Within r2SCAN+rVV10, the reaction O-H* + O-InCl2* → (O)2InCl* + HCl (later ligand exchange; following O-H* + InCl3 → O-InCl2* + HCl; the grafted In is bonded to one O and one OH of the surface) on a-SiO$_{2}$ surface with an areal OH density of 4.1 × 10¹⁴ cm⁻² (1.45 nm² supercell) (remark: this method missed its lab check on barriers; may be largely strain; one patch of a glass that a learned potential made; the saddle may be that of another motion) is found to have an activation barrier of 1.43 eV, a reverse barrier (from the adsorbed products) of 0.09 eV and an overall barrier (largest rise from any state to a later one, desorption included) of 1.61 eV.